Computed values

LaFe2Al5 (Immm); r2SCAN; electrons per atom (filled shells, La 5d) 2.3; band centre from the Fermi level (filled shells, La 5d) -2.14 eV; electrons per atom (filled shells, La 4f) 0.2; band centre from the Fermi level (filled shells, La 4f) -1.36 eV; electrons per atom (filled shells, Fe 3d) 6.9; band centre from the Fermi level (filled shells, Fe 3d) -2.20 eV
TlCaScCl6 (P-31c); r2SCAN+rVV10; electrons per atom (filled shells, Tl 6s) 2.0; band centre from the valence band top (filled shells, Tl 6s) -2.78 eV; electrons per atom (filled shells, Tl 6p) 0.7; electrons per atom (filled shells, Sc 3d) 1.5; electrons per atom (filled shells, Cl 3p) 5.6; band centre from the valence band top (filled shells, Cl 3p) -2.07 eV
Ba2Ir3PtSb4 (P-4m2); r2SCAN; electrons per atom (filled shells, Ba 5p) 6.0; band centre from the Fermi level (filled shells, Ba 5p) -13.26 eV; electrons per atom (filled shells, Ir 5d) 8.3; band centre from the Fermi level (filled shells, Ir 5d) -2.48 eV; electrons per atom (filled shells, Pt 5d) 9.2; band centre from the Fermi level (filled shells, Pt 5d) -3.37 eV
Sn2Ag5Mg2 (Amm2); r2SCAN; electrons per atom (filled shells, Ag 4d) 9.8; band centre from the Fermi level (filled shells, Ag 4d) -5.37 eV; electrons per atom (filled shells, Sn 5s) 1.7; band centre from the Fermi level (filled shells, Sn 5s) -7.48 eV; electrons per atom (filled shells, Sn 5p) 3.5; band centre from the Fermi level (filled shells, Sn 5p) -3.10 eV
calcium metaborate-I; r2SCAN; electrons per atom (filled shells, B 2p) 1.1; band centre from the valence band top (filled shells, B 2p) -4.76 eV; electrons per atom (filled shells, O 2p) 5.0; band centre from the valence band top (filled shells, O 2p) -2.72 eV
GaCo4Fe (C2/m); r2SCAN; electrons per atom (filled shells, Ga 4p) 2.8; band centre from the Fermi level (filled shells, Ga 4p) -4.42 eV
NpBeSrN3 (P21/m); r2SCAN; electrons per atom (filled shells, Np 6d) 1.8; band centre from the valence band top (filled shells, Np 6d) -3.50 eV; electrons per atom (filled shells, Np 5f) 3.8; band centre from the valence band top (filled shells, Np 5f) -1.24 eV; electrons per atom (filled shells, N 2p) 4.0; band centre from the valence band top (filled shells, N 2p) -2.87 eV
ThK2F7 (C2/c); r2SCAN; electrons per atom (filled shells, K 3p) 6.0; band centre from the valence band top (filled shells, K 3p) -9.11 eV; electrons per atom (filled shells, Th 6d) 1.1; band centre from the valence band top (filled shells, Th 6d) -2.30 eV; electrons per atom (filled shells, Th 5f) 0.5; band centre from the valence band top (filled shells, Th 5f) -1.36 eV
NaSbP2S6 (P21); r2SCAN; electrons per atom (filled shells, Sb 5s) 1.9; band centre from the valence band top (filled shells, Sb 5s) -7.84 eV; electrons per atom (filled shells, Sb 5p) 2.3; electrons per atom (filled shells, P 3p) 2.9; electrons per atom (filled shells, S 3p) 4.6; band centre from the valence band top (filled shells, S 3p) -2.16 eV
CoMgFrF6 (Imma); r2SCAN+U; electrons per atom (filled shells, Co 3d) 6.6; band centre from the valence band top (filled shells, Co 3d) -4.28 eV; electrons per atom (filled shells, F 2p) 5.8; band centre from the valence band top (filled shells, F 2p) -1.89 eV
Pt6La2BSb (Cm); r2SCAN; electrons per atom (filled shells, B 2p) 2.6; band centre from the Fermi level (filled shells, B 2p) -4.66 eV; electrons per atom (filled shells, Sb 5s) 1.5; band centre from the Fermi level (filled shells, Sb 5s) -10.75 eV; electrons per atom (filled shells, Sb 5p) 3.3; band centre from the Fermi level (filled shells, Sb 5p) -4.46 eV
Zn3AuNi2Zr3 (P-62m); r2SCAN; electrons per atom (filled shells, Zr 4d) 3.3; band centre from the Fermi level (filled shells, Zr 4d) -2.17 eV; electrons per atom (filled shells, Ni 3d) 8.8; band centre from the Fermi level (filled shells, Ni 3d) -2.27 eV; electrons per atom (filled shells, Au 5d) 9.6; band centre from the Fermi level (filled shells, Au 5d) -5.48 eV
Pb5P3O12F (P63/m); r2SCAN; electrons per atom (filled shells, Pb 6s) 1.9; band centre from the valence band top (filled shells, Pb 6s) -4.95 eV; electrons per atom (filled shells, Pb 6p) 0.8; band centre from the valence band top (filled shells, Pb 6p) -3.61 eV; electrons per atom (filled shells, P 3p) 1.0; band centre from the valence band top (filled shells, P 3p) -5.04 eV
Cs2PuP2O8 (P-3m1); r2SCAN+U; electrons per atom (filled shells, Cs 5p) 6.0; band centre from the valence band top (filled shells, Cs 5p) -6.48 eV; electrons per atom (filled shells, Pu 6d) 1.5; band centre from the valence band top (filled shells, Pu 6d) -3.93 eV; electrons per atom (filled shells, Pu 5f) 4.7; band centre from the valence band top (filled shells, Pu 5f) -1.13 eV
GaNi4Si (Pmc21); r2SCAN; electrons per atom (filled shells, Ni 3d) 8.9; band centre from the Fermi level (filled shells, Ni 3d) -2.12 eV; electrons per atom (filled shells, Ga 4s) 1.2; band centre from the Fermi level (filled shells, Ga 4s) -7.67 eV; electrons per atom (filled shells, Ga 4p) 2.6; band centre from the Fermi level (filled shells, Ga 4p) -4.29 eV
AlMnLa2S6 (P21/c); r2SCAN; electrons per atom (filled shells, La 5d) 1.7; electrons per atom (filled shells, La 4f) 0.2; band centre from the valence band top (filled shells, La 4f) -1.56 eV; electrons per atom (filled shells, Mn 3d) 5.3; band centre from the valence band top (filled shells, Mn 3d) -3.05 eV; electrons per atom (filled shells, Al 3p) 1.7
wurtz-stannite copper cadmium tin sulphide; r2SCAN; electrons per atom (filled shells, Sn 5p) 2.0; electrons per atom (filled shells, S 3p) 4.9; band centre from the valence band top (filled shells, S 3p) -4.00 eV
C6H4BrNO (P21/c); r2SCAN+rVV10; electrons per atom (filled shells, C 2p) 2.7; band centre from the valence band top (filled shells, C 2p) -5.00 eV; electrons per atom (filled shells, H 1s) 0.7; band centre from the valence band top (filled shells, H 1s) -5.79 eV; electrons per atom (filled shells, O 2p) 4.6; band centre from the valence band top (filled shells, O 2p) -3.24 eV
Sn3Ir4Ba2Sb (P-4m2); r2SCAN; electrons per atom (filled shells, Ba 5p) 6.0; band centre from the Fermi level (filled shells, Ba 5p) -13.22 eV; electrons per atom (filled shells, Ir 5d) 8.3; band centre from the Fermi level (filled shells, Ir 5d) -2.47 eV; electrons per atom (filled shells, Sn 5s) 1.5; band centre from the Fermi level (filled shells, Sn 5s) -7.86 eV
AuSr5P (P21/m); r2SCAN; electrons per atom (filled shells, Au 5d) 9.9; band centre from the Fermi level (filled shells, Au 5d) -4.63 eV; electrons per atom (filled shells, P 3p) 5.0; band centre from the Fermi level (filled shells, P 3p) -2.08 eV
Y3Mg2AgAu3 (Amm2); r2SCAN; electrons per atom (filled shells, Y 4d) 2.2; band centre from the Fermi level (filled shells, Y 4d) -2.19 eV; electrons per atom (filled shells, Ag 4d) 9.8; band centre from the Fermi level (filled shells, Ag 4d) -4.94 eV; electrons per atom (filled shells, Au 5d) 9.6; band centre from the Fermi level (filled shells, Au 5d) -5.16 eV
C16H12NiO12 (P-1); r2SCAN+rVV10; electrons per atom (filled shells, O 2p) 4.7; band centre from the valence band top (filled shells, O 2p) -4.47 eV
AuLa3N (Pnma); r2SCAN+rVV10; electrons per atom (filled shells, La 5d) 2.0; band centre from the Fermi level (filled shells, La 5d) -1.86 eV; electrons per atom (filled shells, La 4f) 0.2; band centre from the Fermi level (filled shells, La 4f) -2.13 eV; electrons per atom (filled shells, Au 5d) 9.4; band centre from the Fermi level (filled shells, Au 5d) -4.89 eV
Ga3Pt2Mg3 (Cmcm); r2SCAN; electrons per atom (filled shells, Pt 5d) 9.2; band centre from the Fermi level (filled shells, Pt 5d) -3.77 eV; electrons per atom (filled shells, Ga 4s) 1.4; band centre from the Fermi level (filled shells, Ga 4s) -6.57 eV; electrons per atom (filled shells, Ga 4p) 2.7; band centre from the Fermi level (filled shells, Ga 4p) -3.24 eV